Computed values

We ran SevenNet-l3i5 (machine-learned potential) on the indium gallium aluminum oxide In2GaAlO4 (P-3m1, trigonal) and found that its incompressibility is 113 GPa. When VZn3 (Pm-3m) is calculated with WC, the incompressibility is 142 GPa. We ran PET-OMat-S (machine-learned potential) on GaAl2BN4 (Ama2) and found that its incompressibility is 216 GPa. When ordered Ta0.5Nb0.5N (Pm, monoclinic) is calculated with PET-OMat-S (machine-learned potential), the incompressibility is 292 GPa.